Calculated properties

HSE06 gives Mg3Se2S (space group Pm) a volume per atom of 25.0 Å^3/atom.

PET-OMAD-S (machine-learned potential) gives a neutral S vacancy (site 2 of 2) in BaCu2S2 (space group Pnma) (40-atom cell, from the pure elements) a formation energy E_f of 3.38 eV.

SOGGA11 predicts that V_O^{×} in KGeO6I (space group P312) (27-atom simulation cell) has a theoretical width of the largest electronic gap close to EF of 2.433 eV and a theoretical energy gap between occupied and unoccupied states of 2.433 eV.

HSE06 predicts that v_V^{×} in VIrO5 (space group C2/c) (28-atom supercell, elemental reference states) (remark: doubtful: it includes the strain energy of another functional's geometry) has a formation energy E_f of 11.03 eV.

HSE06 predicts that S substituting for O (site 1 of 4) in Ba2MgO3 (space group C2/c) (1 in 12) has a substitutional energy of 2.08 eV.

LMBJ predicts that scheelite-type YVO4 has a theoretical width of the largest electronic gap close to EF of 3.873 eV and a theoretical energy gap between occupied and unoccupied states of 3.873 eV. Measurements on YVO4 (I41/amd) find a band gap of 3.7 eV (host lattice of activated phosphor).

r²SCAN+D3(BJ) gives Bi_Se (site 4 of 4) in 4Ha-NbSe2 (sublattice concentration 1/24) (remark: doubtful: the average over energy may be far from the value at the Fermi level itself, and can even change the other way) a density of electronic states g(E) within roughly 0.4 eV on either side of the Fermi level of 0.723 states/eV per atom.

r2SCAN predicts that a (101) film of NbIr (about 9 Å thick, with V for the outermost Nb) (remark: doubtful) has a work function of 4.59 eV.

PBEsol predicts that the (11-20) face of Co4NiCu2 (space group R3m) (3.7 Å thick film) has a work function of 4.57 eV.

DD-RSH-CAM predicts that N_i^{×} in Sr5Cu2O8 (space group I4/mmm) (45-atom simulation cell) has a theoretical width of the largest electronic gap close to EF of 1.844 eV, a theoretical energy gap between occupied and unoccupied states of 1.844 eV, a total spin moment per cell of 1 μB and a max. atomic spin moment ms of 0.820 μB.

HSE06 predicts that the (110) face of inverse Heusler Mn2CoGa (space group F-43m) (6.0 Å thick film) (remark: doubtful) has a work function of 4.56 eV.

r²SCAN+SOC predicts that PtCu (space group Pmc2_1) has a density of electronic states g(E) within roughly 0.4 eV on either side of the Fermi level of 0.671 states/eV per atom.

r2SCAN gives Ir8In (space group I4/mmm) a lattice constant a of 8.271 angstrom, a lattice parameter c of 3.898 angstrom, a D_calc of 20.58 g/cm³, a mean nearest-neighbour distance of 2.672 angstrom and a shortest interatomic distance of 2.627 angstrom.

HSE06 predicts that the (001) surface of YbNiGa (space group Pnma) (11.0 Å film) has a theoretical band gap of 0.00 eV.

TM gives Sn3GeSe4S4 (space group P1) a hole effective mass (harmonic mean over directions) of 0.582 m₀.

r2SCAN predicts that a neutral Si vacancy (site 2 of 6) in GeSi6C6Sn (space group Cm) (28-atom cell) has an average displacement of first-nearest-neighbor atoms away from the defect site of 0.028 angstrom and a largest displacement of a host atom of 1.812 angstrom.